Calculated properties

amorphous Si3N4, surface groups: 4.3 NH2/nm² + 4.3 NH/nm², bis(ethylcyclopentadienyl)ruthenium adsorbed on a full inhibitor layer of butyltrihydroxysilane (bound by Si(nBu)(OH)3 + NH2* → SiC4H11O3* + NH3; 3.4 per nm²), 1.16 nm² cell by transition-state theory on ωB97M-V//r²SCAN+rVV10 (remark: not checked against measurements; one patch of a glass that a learned potential made; the slab has a lower form; with estimated vibrations) → activation energy for molecular desorption from the Arrhenius equation at 250 °C 1.02 eV, log10 k_des (k_des in s⁻¹) for desorption of the intact molecule at 150 °C 6.1, log10 k_des (k_des in s⁻¹) for desorption of the intact molecule at 250 °C 8.5, log10 k_des (k_des in s⁻¹) for desorption of the intact molecule at 350 °C 10.0
dehydrated amorphous SiO2 with 1.4 free OH groups per nm² and strained, exposed Si atoms, RuO4 adsorbed, 1.45 nm² cell by transition-state theory on HSE06-D3(BJ)//r²SCAN+rVV10 (remark: not checked against measurements; one patch of a glass that a learned potential made; the slab has a lower form) → activation energy for molecular desorption from the Arrhenius equation at 250 °C 0.62 eV, log10 k_des (k_des in s⁻¹) for desorption of the intact molecule at 150 °C 9.3, log10 k_des (k_des in s⁻¹) for desorption of the intact molecule at 250 °C 10.7, log10 k_des (k_des in s⁻¹) for desorption of the intact molecule at 350 °C 11.7, log10 k_des (k_des in s⁻¹) for desorption of the intact molecule at 450 °C 12.3